Simulation summary

amorphous SiO<sub>2</sub> surface with an OH density of 4.1 nm⁻², etch step (*O)3SiF + HF(g) → (*O)2SiF2 + *OH (HF breaking the Si-O back bond), site with one Si atom initially bonded to one F (1.58 Å) and three O (1.60, 1.61, 1.63 Å), 1.45 nm² surface cell by HSE06-D3(BJ)//r2SCAN+rVV10 (remark: not checked against measurements; one patch of a glass that a learned potential made; one site of one small amorphous model; the reference surface relaxed to a lower form; the surface is metastable, as it has a lower form) => adsorption energy of the unreacted molecule (negative = exothermic) -0.40 eV, E(product) − E(separated reactants) -1.30 eV
H-terminated Si(001)-(2×1), reaction SiH3CH3(g) + H* → SiH2CH3* + H2(g) (exchange with a surface group; the two bonds swap partners) at a surface Si atom, 2.36 nm² supercell by HSE06-D3(BJ)//r2SCAN+rVV10 with a ωB97M-V cluster correction (remark: not checked against measurements) => energy of adsorption of the unreacted species (exothermic taken as negative) -0.31 eV, E<sub>rxn</sub> (non-interacting reactants to non-interacting products) -0.15 eV, energy of reaction with all products still adsorbed, relative to the isolated reactants -0.21 eV, desorption energy of the gas-phase product 0.06 eV